First-principles data

We ran RPBE + dilute-defect thermodynamics on Mo3Si (molybdenum silicide) in Pm-3n, no. 223 (0.2 at.% excess Mo) (remark: the same calculation in r2SCAN missed its lab check on diffusion in compounds; a lower path may exist; the path's top is no true saddle, so the barrier is a little low) and found that its apparent activation energy for interstitial-mediated diffusion at 300 °C, Si interstitial, formation plus migration is 7.70 eV.